TaVO5 [Pmn21], (100) surface, 7.5 Å film by r2SCAN => surface energy 0.52 J/m²
InBPAs [P3m1], (11-20) surface, 7.4 Å film by revPBE (remark: doubtful: it includes the strain energy of another functional's geometry) => surface energy 0.07 J/m²
PtNiCu2 [Cm], (0 1 0) surface, 5.3 Å film by PBEsol => surface energy 2.20 J/m²
HfZrSi2 [P21/c], (010) surface, 13.8 Å film by PBE (remark: doubtful: it includes the strain energy of another functional's geometry) => surface energy 2.45 J/m²
Cu3Se2 [P-421m], (1 0 0) surface, 9.4 Å film by PET-OMat-S (machine-learned potential) => surface energy 1.00 J/m²
InGaTe5 [I-4], (1 0 0) surface, 7.9 Å film by PET-OMat-S (machine-learned potential) => surface energy 0.13 J/m²
Li2MnO2F [Cc], (0 1 0) surface, 13.1 Å film by MS2 (remark: doubtful: it includes the strain energy of another functional's geometry) => surface energy 1.29 J/m²
bcc Mo, (1 1 0) surface, 11.2 Å film by r2SCAN => surface energy 3.08 J/m² [lab value: Mo (Im-3m): mean surface energy = 1.96 J/m² (at melting point)]
SnS2 [Fd-3m], (0 0 1) surface, 5.2 Å film by PBE+D3 (remark: doubtful: it includes the strain energy of another functional's geometry) => surface energy 0.44 J/m²
ordered TiSi0.5Ge0.5 [C2/m], (0 1 0) surface, 3.6 Å film by PBEsol => surface energy 1.83 J/m²
B1 HfN, (0 0 1) surface, 11.3 Å film by LDA (remark: doubtful: it includes the strain energy of another functional's geometry) => surface energy 1.91 J/m²
chalcopyrite MgSnAs2 [I-42d], (110) surface, 4.3 Å film by r2SCAN => surface energy 0.57 J/m²
PbTe [Fm-3m], (1 1 0) surface, 18.1 Å film by LDA => surface energy 0.44 J/m²
In2AlP3 [Imm2], (010) surface, 12.2 Å film by PBE+D3(BJ) (remark: doubtful: it includes the strain energy of another functional's geometry) => surface energy 0.87 J/m²
O'3-NaNiO2, (1 0 0) surface, 10.0 Å film by PET-OMat-S (machine-learned potential) => surface energy 1.06 J/m²
CrTiN2 [P4/mmm], (1 1 0) surface, 6.2 Å film by PBEsol => surface energy 1.40 J/m²
Ni2Al5 [C2/m], (1 0 0) surface, 8.9 Å film by PBEsol => surface energy 1.21 J/m²
YNbO4 [P21], (1 0 0) surface, 10.4 Å film by PBE => surface energy 0.84 J/m²
AuCu3 [R-3m], (11-20) surface, 8.1 Å film by PET-OMat-S (machine-learned potential) => surface energy 1.20 J/m²
ordered Pb2Si0.5Ge0.5 [P4/mmm], (1 0 1) surface, 12.4 Å film by SevenNet-0 (machine-learned potential) => surface energy 0.25 J/m²
ilmenite MgTiO3, (0001) surface, 18.7 Å film by PBE => surface energy 1.76 J/m²
antifluorite Ir2P, (1 1 1) surface, 6.5 Å film by PBE => surface energy 1.83 J/m²
CrMo3C2N2 [P-3m1], (11-20) surface, 7.1 Å film by PBEsol (remark: doubtful) => surface energy 3.28 J/m²
HfVNiSi2 [I-4m2], (100) surface, 5.6 Å film by PBE (remark: doubtful: it includes the strain energy of another functional's geometry) => surface energy 1.97 J/m²
WMoSi4 [C2/m], (100) surface, 3.9 Å film by PET-MAD-S 1.6 (machine-learned potential) => surface energy 2.09 J/m²
AlBN2 [P3m1], (11-20) surface, 12.8 Å film by r2SCAN (remark: doubtful: it includes the strain energy of another functional's geometry) => surface energy 0.66 J/m²
Sc3In2N5 [C2/m], (100) surface, 4.7 Å film by PBE => surface energy 2.10 J/m²
orthorhombic tridymite (SiO2) [C2221], (1 1 0) surface, 13.1 Å film by PBEsol (remark: doubtful: it includes the strain energy of another functional's geometry) => surface energy 1.83 J/m² [lab value: SiO2 (phase not stated): mean surface energy = 0.287 J/m² (surface free energy in vacuo)]
MnFeNi2 [Pmmm], (1 1 0) surface, 8.3 Å film by MACE-MPA-0 (machine-learned potential) => surface energy 2.02 J/m²
Ca2N [R-3m], (11-20) surface, 8.9 Å film by WC (remark: doubtful: it includes the strain energy of another functional's geometry) => surface energy 1.04 J/m²
ZrTi5N6 [C2/m], (010) surface, 9.2 Å film by r2SCAN+rVV10 (remark: doubtful: it includes the strain energy of another functional's geometry) => surface energy 3.21 J/m²
LiBSe2 [P3m1], (11-20) surface, 5.3 Å film by PET-MAD-S 1.6 (machine-learned potential) => surface energy -0.09 J/m²